{"compound": "amorphous indium gallium zinc oxide with an atomic ratio of In:Ga:Zn = 3:2:1", "system": "O atom (neighbours Ga at 1.97 Å (which has 5 O), In at 2.15 Å (6 O), Zn at 2.16 Å (4 O), Ga at 2.27 Å (5 O); 2.45 Å from the defect) at an O vacancy with one H 3.5 Å away (charge -1; as H on metal; the missing O was bonded to 1 Ga and 3 Zn; the metals nearest to the vacant site are Zn at 1.5 Å, Ga at 1.7 Å, Zn at 2.0 Å, In at 3.3 Å and Ga at 3.5 Å)", "method": "LAK on r²SCAN geometries", "remark": "such values missed their lab check; a learned potential made the glass; metals trap two of the electrons, and in HSE06 such forms are almost never as stable as charge +1", "¹⁷O NMR quadrupolar coupling parameter C_Q [MHz]": 2.37, "quadrupole asymmetry parameter η": 0.75}
{"compound": "amorphous In-Ga-Zn oxide (In:Ga:Zn = 2:1:3)", "system": "O atom (bonded to 4 Zn; 3.40 Å from the defect) at an O vacancy holding one H (charge -1; as H on metal; the missing O was bonded to 2 In and 2 Zn; nearest metals In at 2.2 Å, In at 2.3 Å, Zn at 2.4 Å, Ga at 2.9 Å and Zn at 3.0 Å)", "method": "HSE06 on r²SCAN geometries", "remark": "such values missed their lab check; a learned potential made the glass; it may ionize in a larger cell; metals trap two of the electrons, and in HSE06 such forms are almost never as stable as charge +1", "¹⁷O NMR quadrupolar coupling parameter C_Q [MHz]": 2.49}
{"compound": "amorphous gallium zinc oxide with an atomic Ga:Zn ratio of 5:1", "system": "O atom (bonded to 3 Ga; 3.33 Å from the defect) at interstitial H (charge -1; as a hydroxyl; nearest metals Ga at 2.4 Å, Ga at 2.5 Å, Ga at 2.5 Å, Ga at 2.6 Å and Zn at 2.6 Å)", "method": "HSE06 on r²SCAN geometries", "remark": "such values missed their lab check; a learned potential made the glass; metals trap two of the electrons; includes a lasting rearrangement of the glass", "¹⁷O NMR quadrupolar coupling parameter C_Q [MHz]": 5.34}
{"compound": "amorphous In-Ga-Zn oxide (In:Ga:Zn = 2:1:2)", "system": "O atom (bonded to 1 In and 2 Zn at 1.91 to 1.99 Å), defect-free, quenched sample 6", "method": "DFT (r2SCAN)", "remark": "such values missed their lab check; a learned potential made the glass", "¹⁷O NMR quadrupolar coupling parameter C_Q [MHz]": 5.20, "quadrupole asymmetry parameter η": 0.63}
{"compound": "amorphous InGaZnO4 cooled from the melt at 3 K/ps", "system": "O atom (bonded to 1 In, 1 Ga and 1 Zn; 3.03 Å from the defect) at interstitial H (charge -1; as a hydroxyl; nearest metals Ga at 2.4 Å, Ga at 2.4 Å, Zn at 2.6 Å, Ga at 3.2 Å and Ga at 3.3 Å)", "method": "HSE06 on r²SCAN geometries", "remark": "such values missed their lab check; a learned potential made the glass; it may ionize in a larger cell; metals trap two of the electrons, and in HSE06 such forms are almost never as stable as charge +1", "¹⁷O NMR quadrupolar coupling parameter C_Q [MHz]": 5.28}
{"compound": "amorphous gallium zinc oxide with an atomic Ga:Zn ratio of 2:1", "system": "O atom (bonded to 3 Ga and 1 Zn; to 2 Ga and 2 Zn without the defect; 2.22 Å from the defect) at an O vacancy (charge +2; the missing O was bonded to 2 Ga and 2 Zn; nearest metals Ga at 2.1 Å, Ga at 2.3 Å, Zn at 2.4 Å, Zn at 2.7 Å and Ga at 3.6 Å)", "method": "DFT (r2SCAN)", "remark": "such values missed their lab check; a learned potential made the glass", "¹⁷O NMR quadrupolar coupling parameter C_Q [MHz]": 3.04, "quadrupole asymmetry parameter η": 0.70}
{"compound": "amorphous indium zinc oxide with an atomic In:Zn ratio of 5:1", "system": "O atom (bonded to 3 In and 1 Zn at 2.09 to 2.32 Å), defect-free, quenched sample 5", "method": "HSE06 on r²SCAN geometries", "remark": "such values missed their lab check; a learned potential made the glass", "¹⁷O NMR quadrupolar coupling parameter C_Q [MHz]": 1.80}
{"compound": "amorphous Ga-Zn oxide (Ga:Zn = 1:1)", "system": "O atom (bonded to 1 Ga and 3 Zn at 1.85 to 2.16 Å), defect-free, quenched sample 8", "method": "HSE06 on r²SCAN geometries", "remark": "such values missed their lab check; a learned potential made the glass", "¹⁷O NMR quadrupolar coupling parameter C_Q [MHz]": 2.88}
{"compound": "amorphous indium gallium oxide with an atomic In:Ga ratio of 1:5", "system": "O atom (bonded to 1 In and 2 Ga at 1.80 to 2.46 Å), defect-free, quenched sample 6", "method": "DFT (r2SCAN)", "remark": "such values missed their lab check; a learned potential made the glass", "¹⁷O NMR quadrupolar coupling parameter C_Q [MHz]": -4.90, "quadrupole asymmetry parameter η": 0.80}
{"compound": "amorphous indium gallium zinc oxide with an atomic ratio of In:Ga:Zn = 1:3:6", "system": "O atom (bonded to 2 Ga and 1 Zn at 1.84 to 1.95 Å) (the lower in coupling of 2 such), defect-free, quenched sample 8", "method": "DFT (r2SCAN)", "remark": "such values missed their lab check; a learned potential made the glass", "¹⁷O NMR quadrupolar coupling parameter C_Q [MHz]": 4.05, "quadrupole asymmetry parameter η": 0.83}
{"compound": "amorphous gallium zinc oxide with an atomic Ga:Zn ratio of 1:5", "system": "O atom (bonded to 4 Zn; 3.72 Å from the defect) at interstitial H (charge +1; as a hydroxyl; nearest metals Zn at 2.4 Å, Zn at 2.5 Å, Zn at 2.5 Å, Zn at 2.6 Å and Zn at 2.6 Å)", "method": "HSE06 on r²SCAN geometries", "remark": "such values missed their lab check; a learned potential made the glass", "¹⁷O NMR quadrupolar coupling parameter C_Q [MHz]": 2.20}
{"compound": "amorphous indium zinc oxide with an atomic In:Zn ratio of 2:1", "system": "O atom (bonded to 4 In; 2.93 Å from the defect) at an O vacancy holding two H (charge +2; as one H on metal and a hydroxyl; the missing O was bonded to 4 In; nearest metals In at 1.9 Å, In at 2.4 Å, In at 2.5 Å, In at 2.9 Å and Zn at 3.5 Å)", "method": "HSE06 on r²SCAN geometries", "remark": "such values missed their lab check; a learned potential made the glass", "¹⁷O NMR quadrupolar coupling parameter C_Q [MHz]": 2.67}